According to PBEsol, indium replacing lead in B4O7Pb (Pmn21) (1 in 4) has a net spin moment of the cell of 1 μB and a largest spin moment on one atom of 0.282 μB.
In the lab, undoped GaInO3 (β-Ga2O3 type, C2/m) shows a band gap of 3.3 eV (approximate). According to HSE06, nickel replacing indium in GaInO3 II (1 in 6) (remark: doubtful: the run may have ended in a false, metastable or unconverged electronic or spin state) has a calculated widest gap near the Fermi level of 1.454 eV and a calculated gap between filled and empty levels of 1.454 eV.
At the DD-RSH-CAM level, antimony replacing phosphorus in Al2As5Ga4P (R3) (1 in 4) shows a calculated widest gap near the Fermi level of 1.722 eV and a calculated gap between filled and empty levels of 1.722 eV.
At the PBE0 level, a neutral Ga-on-Al antisite (site 2 of 3) in Ga5Al3AsSb7 (Pmm2) (32-atom cell) shows a calculated widest gap near the Fermi level of 1.532 eV and a calculated gap between filled and empty levels of 1.532 eV.
At the PBEsol level, a neutral native hafnium interstitial in Ge3HfLa2Rh4 (P-4m2) (30-atom cell) shows a density of states within about 0.4 eV of the Fermi level of 0.576 states/eV per atom.
According to AM05, the Ag6CaSr2 (10-10) surface (P6/mmm) (7.1 Å film) (remark: doubtful) has a work function of 2.82 eV.
According to PET-OMat-S (machine-learned potential), Bi2CoTi4 (I4/mcm) has a volume of 19.6 Å³ per atom.
At the r2SCAN level, the Br6CrCs2Li (10-10) surface (P-3m1) (6.4 Å film) shows a largest spin moment on one atom of 3.037 μB.